Crystal  Case  Functional  Remark  Result
methylated amorphous SiO$_2$ with 2.8 × 10¹⁴ Si-CH$_3$/cm² and 1.4 × 10¹⁴ OH/cm² (SiOCH model)  reaction [C4H12NSi]* + RuCpEt(CO)2 → [C4H12NSi]Ru(C5H5)Et(CO)* + CO (RuCpEt(CO)2 = dicarbonyl(cyclopentadienyl)(ethyl)ruthenium) at a full inhibitor layer of bis(dimethylamino)dimethylsilane (bound by SiMe2(NMe2)2 + H* → SiC4H12N* + C2H7N; 0.7 per nm²), 1.45 nm² cell, gas at 10 Pa  transition-state theory on r2SCAN+rVV10  not checked against measurements; from a constrained structure, not a true saddle; one patch of a glass that a learned potential made; the slab may have a lower form; with estimated vibrations  log10 of the net rate per site in s⁻¹, ignoring competing reactions (150 °C) -24.1; log10 of the net rate per site in s⁻¹, ignoring competing reactions (250 °C) -19.8; log10 of the net rate per site in s⁻¹, ignoring competing reactions (350 °C) -16.8
amorphous InGaZnO$_4$ cooled from the melt at 270 K/ps  Ga atom (bonded to 4 O at 1.81 to 1.89 Å), defect-free, quenched sample 8  HSE06 on r2SCAN geometries  such values missed their lab check; a learned potential made the glass  quadrupole coupling C_Q of ⁷¹Ga 14.9 MHz